Simulation summary

When the C<sub>N</sub>–Ge<sub>Si</sub> complex in beta-Si<sub>3</sub>N<sub>4</sub> (charge 0, spin 1/2, on the N site with 3 Si at a mean 1.73 Å, about Cs symmetry, nucleus: N with 3 Si at 1.73 Å, 2.85 Å from the atom with the most spin, mean of 2 alike) is calculated with PBEsol on HSE06 geometries, the a<sub>iso</sub>(¹⁴N) is 2.16 MHz, the ¹⁴N anisotropic hyperfine constant b (A∥ = a + 2b) is 1.02 MHz, the ¹⁴N nuclear quadrupole coupling constant is -2.11 MHz and the atomic spin population (Voronoi partitioning) is 0.017 electrons.